DFT results

Calculations on an isolated Ar⁰–Xe⁰ atom pair (lowest-energy state found, zero impact parameter, as a function of c.m. collision energy) with scalar-relativistic r²SCAN (remark: this method missed its lab check on noble gases' repulsion below 80 eV) yield a distance of closest approach (at 1 eV) of 2.714 Å, a distance of closest approach (at 3 eV) of 2.368 Å, a distance of closest approach (at 10 eV) of 1.959 Å, a distance of closest approach (at 30 eV) of 1.566 Å, a distance of closest approach (at 100 eV) of 1.185 Å and a distance of closest approach (at 300 eV) of 0.873 Å. Calculations on an isolated pair of neutral Br and Zr atoms (lowest electronic state found, head-on collision, by centre-of-mass energy) with scalar-relativistic MP2 (remark: not checked against measurements) yield a distance of closest approach (at 3000 eV) of 0.4495 Å. Calculations on a pair of neutral Al atoms in vacuum (lowest-energy state found, zero impact parameter, as a function of c.m. collision energy) with scalar-relativistic Hartree-Fock (remark: not checked against measurements) yield a distance of closest approach (at 1000 eV) of 0.3674 Å and a distance of closest approach (at 3000 eV) of 0.2259 Å. With scalar-relativistic PBE0, we obtain for an isolated Si⁰–Cu⁰ atom pair (lowest-energy state found, zero impact parameter, as a function of c.m. collision energy) (remark: not checked against measurements) a distance of closest approach (at 1 eV) of 1.639 Å, a distance of closest approach (at 3 eV) of 1.544 Å, a distance of closest approach (at 10 eV) of 1.351 Å, a distance of closest approach (at 30 eV) of 1.123 Å, a distance of closest approach (at 100 eV) of 0.880 Å and a distance of closest approach (at 300 eV) of 0.680 Å. With scalar-relativistic MP2, we obtain for an isolated C⁰–Bi⁰ atom pair (lowest-energy state found, zero impact parameter, as a function of c.m. collision energy) (remark: not checked against measurements) a distance of closest approach (at 300 eV) of 0.685 Å, a distance of closest approach (at 1000 eV) of 0.469 Å and a distance of closest approach (at 3000 eV) of 0.3094 Å. With scalar-relativistic LDA, we obtain for an isolated Ga⁰–Sn⁰ atom pair (lowest-energy state found, zero impact parameter, as a function of c.m. collision energy) (remark: not checked against measurements) a distance of closest approach (at 1 eV) of 1.887 Å, a distance of closest approach (at 3 eV) of 1.784 Å, a distance of closest approach (at 10 eV) of 1.595 Å, a distance of closest approach (at 30 eV) of 1.369 Å, a distance of closest approach (at 100 eV) of 1.109 Å and a distance of closest approach (at 300 eV) of 0.882 Å. With scalar-relativistic PBE0, we obtain for an isolated Ca⁰–Zn⁰ atom pair (lowest-energy state found, zero impact parameter, as a function of c.m. collision energy) (remark: not checked against measurements) a distance of closest approach (at 1 eV) of 2.497 Å, a distance of closest approach (at 3 eV) of 2.065 Å, a distance of closest approach (at 10 eV) of 1.606 Å, a distance of closest approach (at 30 eV) of 1.270 Å, a distance of closest approach (at 100 eV) of 0.967 Å and a distance of closest approach (at 300 eV) of 0.721 Å. Calculations on an isolated pair of neutral Ag and La atoms (lowest electronic state found, head-on collision, by centre-of-mass energy) with scalar-relativistic PBE0 (remark: not checked against measurements) yield a distance of closest approach (at 1000 eV) of 0.727 Å and a distance of closest approach (at 3000 eV) of 0.527 Å. With scalar-relativistic r²SCAN, we obtain for an isolated pair of neutral Ni and Tl atoms (lowest electronic state found, head-on collision, by centre-of-mass energy) (remark: not checked against measurements) a distance of closest approach (at 300 eV) of 0.896 Å, a distance of closest approach (at 1000 eV) of 0.664 Å and a distance of closest approach (at 3000 eV) of 0.4883 Å. Calculations on an isolated Sc⁰–Sb⁰ atom pair (lowest-energy state found, zero impact parameter, as a function of c.m. collision energy) with scalar-relativistic r²SCAN (remark: not checked against measurements) yield a distance of closest approach (at 1 eV) of 1.991 Å, a distance of closest approach (at 3 eV) of 1.895 Å, a distance of closest approach (at 10 eV) of 1.697 Å, a distance of closest approach (at 30 eV) of 1.435 Å, a distance of closest approach (at 100 eV) of 1.134 Å and a distance of closest approach (at 300 eV) of 0.855 Å. With scalar-relativistic r²SCAN, we obtain for an isolated Sc⁰–Ni⁰ atom pair (lowest-energy state found, zero impact parameter, as a function of c.m. collision energy) (remark: not checked against measurements) a distance of closest approach (at 1 eV) of 1.494 Å, a distance of closest approach (at 3 eV) of 1.428 Å, a distance of closest approach (at 10 eV) of 1.294 Å, a distance of closest approach (at 30 eV) of 1.123 Å, a distance of closest approach (at 100 eV) of 0.899 Å and a distance of closest approach (at 300 eV) of 0.697 Å. With scalar-relativistic r²SCAN, we obtain for an isolated pair of neutral Mo and Bi atoms (lowest electronic state found, head-on collision, by centre-of-mass energy) (remark: not checked against measurements) a distance of closest approach (at 300 eV) of 1.003 Å, a distance of closest approach (at 1000 eV) of 0.749 Å and a distance of closest approach (at 3000 eV) of 0.547 Å.